Computed values

formula	symmetry	system	theory	result
sodium zinc arsenate	I-4, No. 82	-	SevenNet-l3i5 (machine-learned potential)	bulk modulus 37 GPa
Zn<sub>6</sub>S<sub>5</sub>Se	P31m, No. 157	-	r2SCAN meta-GGA	density 4.351 g/cm³; mean distance to the nearest neighbour 2.342 Å; lattice constant a 6.647 Å; lattice constant c 6.298 Å; mean distance from the Zn site to its 4 nearest neighbours 2.355 Å
NiAs-type SnCu	-	+1.2% biaxial strain in the (10-10) plane	HSE06 hybrid DFT	calculated band gap 0.00 eV
magnesium acetylide	P4<sub>2</sub>/mnm, No. 136	+0.8% biaxial strain in the (110) plane	MACE-MPA-0 (machine-learned potential)	energy relative to the unstrained cell 1.119 meV/atom; mean in-plane stress, positive in tension 1.710 GPa
Cu<sub>2</sub>RhAl<sub>3</sub>	Cmmm, No. 65	-	HSE06 hybrid DFT	density of states within about 0.2 eV of the Fermi level 0.162 states/eV per atom
Lu2Sc2S3O4	Amm2	-	DFT (PBEsol)	calculated band gap 1.73 eV
Sr<sub>2</sub>ScWS<sub>3</sub>O<sub>3</sub>	Cm, No. 8	-	r2SCAN meta-GGA	lowest optical phonon at the zone centre (negative if imaginary) 31.45 cm⁻¹
HfTaIn4	P4/mmm	-	MACE-MPA-0 (machine-learned potential)	volume 22.5 Å³ per atom